First-principles data

Task: estimate the PET-OMat-S (machine-learned potential) result for tetragonal Mg$_{2}$InBi$_{5}$ (I4/mmm) (remark: doubtful: it relaxed to a cell whose proportions differ from the given one's by over 8%).
Answer: lowest Γ-point phonon frequency excluding acoustic modes (imaginary reported as negative) -47.73 cm-1

Q: What does PET-OMat-S (machine-learned potential) give for orthorhombic Nb$_{8}$Co$_{3}$Cu (C222)?
A: The lowest Γ-point phonon frequency excluding acoustic modes (imaginary reported as negative) is 84.68 cm-1.

Task: estimate the PBEsol result for inverse perovskite La$_{3}$InN (+4.5% equibiaxial strain in (001)).
Answer: lowest Γ-point phonon frequency excluding acoustic modes (imaginary reported as negative) 67.14 cm-1

Task: estimate the PBEsol result for B3 magnesium telluride (+1% equibiaxial strain in (110)).
Answer: lowest Γ-point phonon frequency excluding acoustic modes (imaginary reported as negative) 233.9 cm-1, average ε$_{∞}$ 5.585 and n$_{avg}$ (long-wavelength limit, mean over directions) 2.363

Task: estimate the HSE06 result for VNiSi (P-62m) (remark: not the ground state).
Answer: lowest Γ-point phonon frequency excluding acoustic modes (imaginary reported as negative) 180.6 cm-1

Q: What does SevenNet-0+D3(BJ) (machine-learned potential) give for monoclinic C$_{6}$H$_{4}$BClF$_{3}$PO$_{2}$ (C2/c)?
A: The lowest Γ-point phonon frequency excluding acoustic modes (imaginary reported as negative) is 20.77 cm-1.

Q: What does SevenNet-l3i5 (machine-learned potential) give for rhombohedral Li$_{3}$VS$_{3}$Te (R3m)?
A: The lowest Γ-point phonon frequency excluding acoustic modes (imaginary reported as negative) is 61.16 cm-1.

Task: estimate the PBEsol result for cubic CoPt$_{7}$ (Fm$\bar{3}$m).
Answer: lowest Γ-point phonon frequency excluding acoustic modes (imaginary reported as negative) 76.85 cm-1

Q: What does PET-OMat-S (machine-learned potential) give for TaNbAs2 (Imm2) (-2.4% biaxial strain in the (001) plane)?
A: The lowest Γ-point phonon frequency excluding acoustic modes (imaginary reported as negative) is 131.7 cm-1.

Task: estimate the PET-OMat-S (machine-learned potential) result for Ag3AsSSe3 (Cm).
Answer: lowest Γ-point phonon frequency excluding acoustic modes (imaginary reported as negative) 28.88 cm-1

Q: What does optB86b-vdW give for tetragonal Ru$_{2}$NiGeSi$_{2}$ (P4/mmm)?
A: The lowest Γ-point phonon frequency excluding acoustic modes (imaginary reported as negative) is 97.52 cm-1.

Q: What does MACE-MPA-0 (machine-learned potential) give for tetragonal IrNi$_{12}$Ga$_{3}$ (P4/mmm)?
A: The lowest Γ-point phonon frequency excluding acoustic modes (imaginary reported as negative) is 68.39 cm-1.

Q: What does PET-OMat-S (machine-learned potential) give for hexagonal FeGa$_{2}$Al$_{6}$ (P$\bar{6}$2m)?
A: The lowest Γ-point phonon frequency excluding acoustic modes (imaginary reported as negative) is 78.34 cm-1.

Q: What does PET-OMat-S (machine-learned potential) give for tetragonal Mg$_{2}$CuFeO$_{3}$Se (P4/nmm)?
A: The lowest Γ-point phonon frequency excluding acoustic modes (imaginary reported as negative) is -242.0 cm-1.

Q: What does MACE-MPA-0 (machine-learned potential) give for orthorhombic PbCu$_{2}$O$_{3}$ (Cmmm)?
A: The lowest Γ-point phonon frequency excluding acoustic modes (imaginary reported as negative) is -152.4 cm-1.

Q: What does MACE-MPA-0+D3(BJ) (machine-learned potential) give for LiO2I (Cmcm)?
A: The lowest Γ-point phonon frequency excluding acoustic modes (imaginary reported as negative) is 57.77 cm-1.

Q: What does PET-OMat-S (machine-learned potential) give for monoclinic Sr$_{3}$Ca$_{3}$Ge$_{10}$ (C2)?
A: The lowest Γ-point phonon frequency excluding acoustic modes (imaginary reported as negative) is 50.23 cm-1.

Task: estimate the MACE-MPA-0 (machine-learned potential) result for CoIr2Ge4 (C2/m).
Answer: lowest Γ-point phonon frequency excluding acoustic modes (imaginary reported as negative) 76.28 cm-1

Q: What does MACE-MPA-0 (machine-learned potential) give for Pr2Hf2O5S2 (I4/mmm)?
A: The lowest Γ-point phonon frequency excluding acoustic modes (imaginary reported as negative) is 47.18 cm-1.

Q: What does r2SCAN give for orthorhombic Hf$_{3}$ZrO$_{8}$ (Amm2)?
A: The lowest Γ-point phonon frequency excluding acoustic modes (imaginary reported as negative) is 66.71 cm-1, the average ε$_{∞}$ is 4.816 and the n$_{avg}$ (long-wavelength limit, mean over directions) is 2.195.

Task: estimate the Stillinger-Weber (force field) result for triclinic Cd$_{4}$ZnHgSe$_{6}$ (P1).
Answer: lowest Γ-point phonon frequency excluding acoustic modes (imaginary reported as negative) 67.85 cm-1

Task: estimate the rev-vdW-DF2 result for trigonal AuGaSSe (P3m1).
Answer: lowest Γ-point phonon frequency excluding acoustic modes (imaginary reported as negative) 36.78 cm-1

Q: What does rev-vdW-DF2 give for rhombohedral Au$_{2}$RuBr$_{6}$ (R$\bar{3}$)?
A: The lowest Γ-point phonon frequency excluding acoustic modes (imaginary reported as negative) is 24.28 cm-1.

Q: What does r²SCAN+D3(BJ) give for monoclinic C$_{6}$H$_{16}$ClIN$_{2}$Zn (C2/c)?
A: The lowest Γ-point phonon frequency excluding acoustic modes (imaginary reported as negative) is 19.20 cm-1.